DFT results

According to r2SCAN+rVV10 with HSE06 band edges, GaS on ZrSe2 has an electron barrier from the lower sheet into the upper of 1.377 eV.
According to r2SCAN+rVV10 with HSE06 band edges, 1L-MoS2/1L-Cu2WS4 has an electron barrier from the lower sheet into the upper of -0.289 eV.
At the r2SCAN+rVV10 with HSE06 band edges level, 1L-PtTeSe/1L-HfSeS shows an electron barrier from the lower sheet into the upper of 0.193 eV.
At the r2SCAN+rVV10 with HSE06 band edges level, SnS on MoTeSe shows an electron barrier from the lower sheet into the upper of 1.070 eV.
At the r2SCAN+rVV10 with HSE06 band edges level, 1L-PdS2/1L-CdI2 shows an electron barrier from the lower sheet into the upper of -0.413 eV.
At the r2SCAN+rVV10 with HSE06 band edges level, 1L-GeS/1L-HfS2 shows an electron barrier from the lower sheet into the upper of 1.599 eV.
According to r2SCAN+rVV10 with HSE06 band edges, HfS2 on MgAl2S4 has an electron barrier from the lower sheet into the upper of -1.950 eV.
According to r2SCAN+rVV10 with HSE06 band edges, 1L-MoTe2/1L-MoSe2 has an electron barrier from the lower sheet into the upper of 0.045 eV.